1. Li4CuCl5 (space group R3m), neutral Cl vacancy (site 4 of 5), 40-atom cell: DFT (LDA) total spin moment ms of the cell 1 μB, largest local spin magnetic moment μ_spin 0.026 μB
2. HfZrCTe (space group P-3m1): DFT-r2SCAN mean density of states in a window of roughly ±0.4 eV centred on EF 0.248 states/eV per atom